Simulation summary

With PET-OMAD-S+D3(BJ) (machine-learned potential), we obtain for wurtzite ZnSe in P63mc (+1% biaxial strain in the (0001) plane) a ΔE vs. the undeformed cell of 1.820 meV atom⁻¹ and a direction-averaged in-plane stress σip (positive for tension) of 1.335 GPa. With PET-OMAD-S (machine-learned potential), we obtain for ScGa2AlN4 in P-42m (+1% biaxial strain in the (001) plane) a ΔE vs. the undeformed cell of 1.569 meV atom⁻¹ and a direction-averaged in-plane stress σip (positive for tension) of 2.057 GPa. Calculations on an isolated sheet of As2Br2HfTi (+4% equibiaxial in-plane strain) with DFT (PBE) yield a ΔE vs. the undeformed cell of 22.12 meV atom⁻¹ and an average in-plane stress (tensile positive) of 2.138 N/m. With GFN1-xTB (tight binding), we obtain for O2Ti in Fd-3m (-1.2% (001) biaxial strain) a ΔE vs. the undeformed cell of 1.098 meV atom⁻¹ and a direction-averaged in-plane stress σip (positive for tension) of -0.698 GPa. With CHGNet 0.3.0 (machine-learned potential), we obtain for hcp Tm in P63/mmc (-3% biaxial strain in the (0001) plane) a ΔE vs. the undeformed cell of 11.78 meV atom⁻¹ and a direction-averaged in-plane stress σip (positive for tension) of -2.309 GPa. With DFT (r2SCAN), we obtain for CdZnTe2 in R3m (-2.25% biaxial strain in the (0001) plane, other dimensions held) (remark: doubtful: it includes the strain energy of another functional's geometry) a ΔE vs. the undeformed cell of 39.97 meV atom⁻¹. With DFT (PBEsol), we obtain for ordered Sn0.75Ge0.25O2 in C2/m (+4.5% (010) biaxial strain, out-of-plane dimension fixed) a ΔE vs. the undeformed cell of 46.86 meV atom⁻¹ and a direction-averaged in-plane stress σip (positive for tension) of 13.01 GPa. With DFT (PBE), we obtain for Pb2SSeSn2Te2 in Pm (-0.5% (001) biaxial strain) a ΔE vs. the undeformed cell of 0.323 meV atom⁻¹ and a direction-averaged in-plane stress σip (positive for tension) of -0.324 GPa. With PET-OMat-S+D3(BJ) (machine-learned potential), we obtain for BrF3 in Cmc21 (+3% strain along the [001] axis, no transverse cell relaxation) (remark: doubtful: it relaxed to a cell whose proportions differ from the given one's by over 8%) a ΔE vs. the undeformed cell of 1.408 meV atom⁻¹ and a uniaxial stress (tension positive) of 0.905 GPa. Calculations on GeSi5N8 in Pm (-3.6% biaxial strain in the (100) plane) with PET-MAD-S 1.6 (machine-learned potential) yield a ΔE vs. the undeformed cell of 41.54 meV atom⁻¹ and a direction-averaged in-plane stress σip (positive for tension) of -18.08 GPa. Calculations on BiO3Ru in R3c (-1.2% uniaxial deformation along [0001]) with MACE-MPA-0 (machine-learned potential) yield a ΔE vs. the undeformed cell of 0.410 meV atom⁻¹ and a uniaxial stress (tension positive) of -0.834 GPa. Calculations on an isolated sheet of HfPtSe2Te2 (-1.5% equibiaxial in-plane strain) with DFT (LDA) yield a ΔE vs. the undeformed cell of 3.783 meV atom⁻¹ and an average in-plane stress (tensile positive) of -0.943 N/m. With SevenNet-0 (machine-learned potential), we obtain for ferroelectric LiNbO3 in R3c (+1.6% uniaxial strain along [11-20]) a ΔE vs. the undeformed cell of 1.047 meV atom⁻¹ and a uniaxial stress (tension positive) of 1.867 GPa. Calculations on S2SeSn4Te in Pm (+1% (100) biaxial strain) with rev-vdW-DF2 yield a ΔE vs. the undeformed cell of 0.732 meV atom⁻¹ and a direction-averaged in-plane stress σip (positive for tension) of 0.447 GPa. Calculations on CoNi3Si8 in Pm-3m (-1% biaxial strain in the (111) plane) with GFN1-xTB (tight binding) yield a ΔE vs. the undeformed cell of 1.026 meV atom⁻¹ and a direction-averaged in-plane stress σip (positive for tension) of -1.279 GPa. With PET-OMat-S (machine-learned potential), we obtain for HfN6Ti2Zr3 in Cm (+0.5% (001) biaxial strain) a ΔE vs. the undeformed cell of 0.785 meV atom⁻¹ and a direction-averaged in-plane stress σip (positive for tension) of 2.255 GPa. With DFT (r2SCAN), we obtain for AlLaSi in I41md (-1% (001) biaxial strain) a ΔE vs. the undeformed cell of 1.869 meV atom⁻¹ and a direction-averaged in-plane stress σip (positive for tension) of -1.350 GPa. Calculations on Cl5Hf2SiSr2 in Immm (+1% (010) biaxial strain, out-of-plane dimension fixed) with DFT (PBEsol) yield a ΔE vs. the undeformed cell of 0.830 meV atom⁻¹ and a direction-averaged in-plane stress σip (positive for tension) of 0.984 GPa. Calculations on CoNiPt2 in P3m1 (+3% (0001) biaxial strain) with EAM (force field) yield a ΔE vs. the undeformed cell of 22.04 meV atom⁻¹ and a direction-averaged in-plane stress σip (positive for tension) of 8.644 GPa. With DFT (LDA), we obtain for Sb2Se2Te in R-3m (-1% (0001) biaxial strain) a ΔE vs. the undeformed cell of 1.533 meV atom⁻¹ and a direction-averaged in-plane stress σip (positive for tension) of -0.919 GPa. With rigid-ion Morse (force field), we obtain for Ba2O6SnTi in P4/mmm (-1.2% uniaxial deformation along [001]) a ΔE vs. the undeformed cell of 1.107 meV atom⁻¹ and a uniaxial stress (tension positive) of -2.230 GPa. Calculations on HfSnTe3S in Pm (+4.5% shear strain between [010] and [100]) with r²SCAN+D3(BJ) yield a ΔE vs. the undeformed cell of 1.134 meV atom⁻¹ and a τ_shear of 0.262 GPa. Calculations on Bi2Se3 in Pnma (-4.5% biaxial strain in the (010) plane) with GFN1-xTB (tight binding) yield a ΔE vs. the undeformed cell of 32.62 meV atom⁻¹ and a direction-averaged in-plane stress σip (positive for tension) of -4.662 GPa. Calculations on ordered Ga0.5Al0.5N in P3m1 (+2% (11-20) biaxial strain, out-of-plane dimension fixed) with SevenNet-0 (machine-learned potential) yield a ΔE vs. the undeformed cell of 11.69 meV atom⁻¹ and a direction-averaged in-plane stress σip (positive for tension) of 8.084 GPa.